First-principles data

r²SCAN predicts that HfPa2SiN2 [P63/mmc] has a MCIA on diamond(001) (strain ≤ 2%) of 127 Å².